- CH3N(CH3)CH2C(CH3)O(ads) on NiSi2(111) with Si termination: detailed balance with unit sticking on rev-vdW-DF2 (remark: this method missed its lab check on binding energies) common logarithm of the desorption rate coefficient k_des in s⁻¹ at 200 °C 1.4, common logarithm of the desorption rate coefficient k_des in s⁻¹ at 300 °C 4.7, common logarithm of the desorption rate coefficient k_des in s⁻¹ at 400 °C 7.0
- gaseous SiCpCl⁻, doublet, rearranged, anion of: chloro(cyclopentadienyl)silicon: ωB97X-D3(BJ) minimum interatomic separation between Si and C 2.056 Å, distance between the silicon and chlorine atoms 2.241 Å
- gas-phase reaction MoO2Br2 + SiH(OSiH3)3 → MoH(O)(OSi(OSiH3)3)Br2, second reactant: a molecular model of a hydride; surface modeled: silica: PBE0-D3(BJ)//ωB97X-D3(BJ) (remark: not checked against measurements) enthalpy of the singlet transition state relative to the separated reactants at 298 K 51.8 kJ/mol
- clean (0001) facet of Ru, reaction [C6H5N]H* + HfCpCl3 → [C6H5N]Hf(C5H5)Cl2* + HCl (HfCpCl3 = trichloro(cyclopentadienyl)hafnium) at a full inhibitor layer of aniline (bound by aniline → C6H6N* + ½ H2; 1.9 per nm²), 1.57 nm² cell, gas at 10 Pa: transition-state theory on r2SCAN+rVV10 (remark: not checked against measurements; a higher saddle may lie on the way; from a constrained structure, not a true saddle; the true top may be higher; with estimated vibrations) log10 of the pre-exponential factor for the reaction from the adsorbed state in s⁻¹ at 250 °C 13.1, log10[k(250 °C)/s⁻¹] for the adsorbed precursor state reacting -4.1
- amorphous Si2N2O (1.7 NH2/nm², 3.4 OH/nm², 3.4 NH/nm²), reaction N-H* + Si2H6 → N-SiH2(SiH3)* + H2, 1.18 nm² cell, gas at 10 Pa: transition-state theory on ωB97M-V//r2SCAN+rVV10 (remark: r2SCAN+rVV10 missed its lab check on sticking probabilities; its edge-sharing tetrahedra may be unusually reactive; one patch of a glass that a learned potential made; the slab has a lower form; with estimated vibrations) log10[k(250 °C)/s⁻¹] for the adsorbed precursor state reacting -4.7
- the gas-phase dissociative ionization e⁻ + AlCl2(OiPr) → AlCl(OiPr) + Cl⁺ + 2 e⁻: r2SCAN-D4//ωB97X-D3(BJ) (remark: not checked against measurements) reaction threshold energy from thermochemistry at 0 K 17.98 eV
- hydroxylated alpha-Al2O3 (0001) carrying 15.3 × 10¹⁴ bridging OH/cm², band of the O-H stretch of hydrogen-bonded OH bonded to two Al (one mode per cell) at the reacting site after the step O-HfCl3* + H2O → O-HfCl2(OH)* + HCl (earlier: HfCl4 binds at O-H and loses Cl as HCl), 1.4 nm² cell: DFT-PBEsol (remark: not checked against measurements; the product may have lower forms) infrared intensity I⊥ (per cell, field perpendicular to the surface plane) 120 km/mol
- a-InGaZnO (In:Ga:Zn = 2:1:2), O vacancy (charge +1; the missing O was bonded to 1 In and 3 Zn; nearest metals Zn at 1.6 Å, Zn at 1.9 Å, In at 2.5 Å, Zn at 3.2 Å and Zn at 3.5 Å): LAK on r2SCAN geometries (remark: not checked against measurements; a learned potential made the glass; this form is never the stable one in HSE06) rms width of the whole ESR spectrum from In, Ga and H hyperfine coupling 17.5 mT, rms width of the whole ESR spectrum from In, Ga and H hyperfine coupling with the dominant nucleus omitted 13.2 mT, spin-density participation ratio normalised to a cell of about 160 atoms 0.063
- gas-phase dissociation SnH2(NMe2)⁺ → SnH(NMe2)⁺ + H: ωB97M-V//ωB97X-D3(BJ) (remark: not checked against measurements) fragmentation energy at 0 K 2.57 eV
- polar orthorhombic HfO2 (space group 29) with cation-site La at 12.5% and compensating O vacancies on 3.12% of the O sublattice, (001) film at 0% biaxial strain, one quasi-random Hf28La4O62 cell: r2SCAN+rVV10 (remark: not checked against measurements) orientationally averaged static dielectric constant, clamped cell 24.1, through-thickness static dielectric constant at fixed strain 26.5, mean optical dielectric constant 4.66, static dielectric tensor component ε11 at fixed strain, with 1 along the long axis a 22.0, strain-clamped static dielectric constant εbb 23.8, static dielectric tensor component ε33 at fixed strain, with 3 along the polar axis c 26.5
- atomic boron incorporated interstitially just below the Al-terminated (100) facet of RuAl, 1.4 B atoms/nm², most stable site 2.15 to 4.3 Å deep: rev-vdW-DF2 B local vibrational mode (LVM) frequency, lowest of three, host frozen 571 1/cm, B vibrational frequency (second highest of three modes, frozen lattice) 572 1/cm, B local vibrational mode (LVM) frequency, highest of three, host frozen 901 1/cm
- monoclinic CuAl (C2/m), (001) face, outer planes as cut: Cu/Cu/Al/Al at depths of 0.0/0.1/1.3/1.5 Å, axes: 12.1 × 4.1 × 6.9 Å: r2SCAN+rVV10//rev-vdW-DF2 (remark: not checked against measurements) work function Φ 4.47 eV